Crystal; Space group; Case; Method; Remark; Result
NiGa4Al; I4/mcm; -; DFT (LDA); doubtful; DOS near EF (about ±0.4 eV) 0.223 states/eV per atom
GaZn3Y4; No. 166; neutral v_Zn (14-fold site), 32 atoms/cell; hybrid DFT (HSE06); -; DOS near EF (about ±0.4 eV) 0.580 states/eV per atom
CrWNb2C2; No. 99; neutral C_i, 24 atoms/cell; MS1; -; DOS near EF (about ±0.4 eV) 0.479 states/eV per atom
Cu4Ag5; No. 12; Ni_Ag (site 2 of 3), 1 in every 20 substituted; BEEF-vdW; -; DOS near EF (about ±0.4 eV) 0.324 states/eV per atom
TaRhCo4; F-43m; -; DFT (r2SCAN); -; "DOS near EF (about ±0.4 eV) 1.030 states/eV per atom; spin polarization ratio near the Fermi energy -59.69 %; largest local magnetic moment (spin contribution) 1.869 μB"
SnIr; No. 164; Ge_Ir, 1 in every 18 substituted; optB88-vdW; -; DOS near EF (about ±0.4 eV) 0.462 states/eV per atom
AsP3; No. 160; neutral v_P (site 3 of 3), 64 atoms/cell; optB86b-vdW; -; DOS near EF (about ±0.4 eV) 0.162 states/eV per atom
NiZrHf2; No. 123; Ti_Hf, 1 in every 16 substituted; hybrid DFT (HSE06); -; DOS near EF (about ±0.4 eV) 0.774 states/eV per atom
Zr4N; No. 221; -; vdW-DF3-opt2; -; DOS near EF (about ±0.4 eV) 0.854 states/eV per atom
AlB2-type UB2; -; neutral v_B, 36 atoms/cell; r²SCAN+D4; -; DOS near EF (about ±0.4 eV) 1.023 states/eV per atom
NiAs-type PtSn; P63/mmc; Na substituting for Sn, 1 in 16; DFT (PBEsol); -; DOS near EF (about ±0.4 eV) 0.354 states/eV per atom
AlZn4Au3Sr2; No. 21; Ag_Au (5-fold site), 1 in every 9 substituted; hybrid DFT (HSE06); doubtful: the cells may differ in a second way, such as a distortion that only some of them made, so their differences needn't come from the stated change; DOS near EF (about ±0.4 eV) 0.382 states/eV per atom